When AlGaN$_2$(0001) with a TaCr$_2$ overlayer is calculated with r2SCAN meta-GGA, the interface energy is 1.17 J/m².
We ran r2SCAN+rVV10 with HSE06 band edges on the C15 YPt$_2$(110)/rhombohedral RbPrSe$_2$(10-14) interface (remark: this method failed a lab check: a barrier's change between two metals on one substrate; 4f levels left out) and found that its electron barrier is 0.64 eV and its hole barrier is 1.87 eV.
We ran r2SCAN+rVV10 on P4/nmm BaZrN2(001) on I4mm Pb2ZrTiO6(110) [perovskite (100)] and found that its work of separation is 2.99 J/m², its shortest distance across is 2.03 Å and its interface dipole is -2.65 eV.
We ran r2SCAN+rVV10 on a film of orthorhombic Pt$_2$Ge$_3$(001) on cubic SrTl(110) and found that its work of separation is 1.74 J/m², its shortest distance across is 2.80 Å and its contact potential is 1.51 eV.
We ran r2SCAN with hybrid band edges on amorphous Ba0.8Ti0.2O1.2 on GaN (remark: a learned potential made the glass; this method failed a lab check: barrier for electrons) and found that its electron barrier is 1.279 eV.
We ran r2SCAN meta-GGA on Pb3Nb on amorphous HfO2 (remark: a learned potential made the glass; this method failed a lab check: effective work function on HfO₂) and found that its effective work function is 3.973 eV.
We ran r2SCAN with HSE06 band edges on AlGaN$_2$(0001) with a RuSb overlayer (remark: this method failed its lab check) and found that its electron barrier is 0.72 eV and its hole barrier is 3.47 eV.
We ran HSE06 hybrid DFT on tetragonal AgAlSe$_2$(110) deposited on tetragonal AgGaSe$_2$(110), coincidence cell 3 (remark: this method missed its lab check) and found that its valence offset (film less substrate) is -0.30 eV and its conduction offset (film less substrate) is 0.62 eV.